Calculated properties

amorphous In-Zn oxide (In:Zn = 5:1), In atom (with a share of the trapped electrons; neighbours O at 2.15, 2.19, 2.25, 2.29 and 2.37 Å; nearest metal Zn at 2.88 Å; 2.88 Å from the defect) at interstitial H (charge -1; as a hydroxyl; nearest metals Zn at 2.5 Å, In at 2.7 Å, In at 2.9 Å, In at 2.9 Å and In at 3.1 Å) by HSE06 ΔSCF on r²SCAN geometries (remark: not checked against measurements; a learned potential made the glass; it may ionize in a larger cell; metals trap two of the electrons, and in HSE06 such forms are almost never as stable as charge +1; includes a lasting rearrangement of the glass; without the cell's charged background, about 0.2 eV higher per unit of positive charge) => core-level In 3d binding-energy shift (relative to its element's mean in the defect-free film) -0.78 eV
amorphous oxide of In and Ga in the atomic ratio 1:2, In atom (with a share of the trapped electrons; neighbours O at 2.22, 2.24, 2.25 and 2.31 Å; nearest metal Ga at 2.75 Å; 1.69 Å from the defect) at an O vacancy holding one H (charge -1; as H on metal; the missing O was bonded to 1 In and 2 Ga; nearest metals Ga at 1.6 Å, In at 1.7 Å, Ga at 2.1 Å, Ga at 3.2 Å and Ga at 3.8 Å) by LAK ΔSCF on r²SCAN geometries (remark: not checked against measurements; a learned potential made the glass; metals trap two of the electrons, and in HSE06 such forms are almost never as stable as charge +1; without the cell's charged background, about 0.2 eV higher per unit of positive charge) => core-level In 3d binding-energy shift (relative to its element's mean in the defect-free film) -0.36 eV
ZB InP, P-O pair (P_In–O_P), charge +1, atom: In with 1 O at 2.17 Å and 3 P at 2.55 to 2.58 Å, 2.2 Å from the defect by HSE06 ΔSCF on r²SCAN geometries (remark: such values missed their lab check, which had only other elements; one k-point can split like atoms by about 0.3 eV) => core-level In 3d binding-energy shift (relative to the perfect crystal) 0.40 eV